Calculated properties

TiTaSi, (100)-oriented slab, thickness t ≈ 11 Å (ordered-cell indices), Nb substitution at the outermost Ti sites / hybrid DFT (HSE06) / computed electronic band gap 0.00 eV
monoclinic LaAg8Cu4 (C2/m), palladium dopant on a silver site (Pd_Ag) (14-fold site), 1/16 substitution / DFT (r2SCAN) / lattice parameter a 10.51 Å / unit-cell parameter b 9.195 Å / c-axis lattice parameter 5.197 Å / mean dopant–neighbour distance over the 14 closest atoms 2.957 Å / lattice volume change on a per-atom basis -0.670 %
monoclinic Ta2W2S7Se (Cm), nanosheet, 1L / DFT (r2SCAN) (remark: doubtful) / ionisation energy 5.89 eV
cubic LaPo (Fm-3m), neutral polonium vacancy (V_Po), supercell of 32 atoms, under polonium-rich conditions / BEEF-vdW (remark: doubtful: it includes the strain energy of another functional's geometry) / formation energy 3.40 eV
trigonal Ni3CuAl6 (P3m1), gallium dopant on an aluminum site (Ga_Al) (site 1 of 6), x_Ga = 16.7% / DFT (r2SCAN) / lattice parameter a 4.027 Å / c-axis lattice parameter 9.802 Å / mean dopant–neighbour distance over the 6 closest atoms 2.444 Å / lattice volume change on a per-atom basis 0.146 %
monoclinic Ba2N2F (C2/c) / DFT (r2SCAN) / lattice parameter a 13.91 Å / unit-cell parameter b 4.180 Å / c-axis lattice parameter 7.036 Å / density 5.391 g cm⁻³ / mean NN distance 2.085 Å / angle between the a and c axes of the conventional cell 104.3 deg
rhombohedral Pt3Ag4 (R3), magnesium dopant on a silver site (Mg_Ag) (site 1 of 2), 1/16 substitution / DFT (r2SCAN) / lattice parameter a 7.514 Å / c-axis lattice parameter 6.979 Å / mean dopant–neighbour distance over the 12 closest atoms 2.836 Å / lattice volume change on a per-atom basis -0.101 %
orthorhombic SrHN (Cmcm), (110) facet, 12.0-Å-thick slab / DFT-PBEsol / conduction band minimum below the vacuum level 1.73 eV